glassy 51.2B2O3·42.5ZnO·6.3Al2O3 | r2SCAN with HSE06's shift (remark: a learned potential made the glass) | calculated Tauc gap: 5.60 eV | refractive index at 633 nm: 1.631
amorphous Fe59B28W13 | r²SCAN (remark: a learned potential made the glass) | density: 9.430 g/cm³ | mean coordination: 11.9 | mean bond length: 2.467 Å | formation energy: 0.0472 eV/atom
melt-quenched amorphous Fe75Nb10P15 | r²SCAN (remark: a learned potential made the glass) | density: 7.431 g/cm³ | mean coordination: 12.3 | mean bond length: 2.608 Å | formation energy: -0.0744 eV/atom
glassy (Al2O3)0.733(La2O3)0.171(SiO2)0.095 | r2SCAN+rVV10 (remark: a learned potential made the glass) | density: 3.792 g/cm³ | Young's modulus: 112 GPa | mean coordination of the cations: 4.91 | mean bond length: 1.979 Å | formation energy: -3.32 eV/atom
amorphous B80Si11N9 at 1.850 g/cm³ | r2SCAN+rVV10 (remark: a learned potential made the glass) | Young's modulus: 153 GPa | mean coordination: 4.96 | mean bond length: 1.810 Å | formation energy: 0.183 eV/atom | pressure: -4.6 GPa
glassy Si0.5Al0.33Ca0.17O1.013N0.434 | r2SCAN+rVV10 (remark: a learned potential made the glass) | density: 2.835 g/cm³ | Young's modulus: 123 GPa | mean coordination of the cations: 4.44 | mean bond length: 1.905 Å | formation energy: -2.52 eV/atom
glassy Sb27Te23Se50 | r²SCAN (remark: a learned potential made the glass) | static dielectric constant: 27.3
glassy Ge40As25Te5Se30 | r²SCAN (remark: a learned potential made the glass) | static dielectric constant: 18.5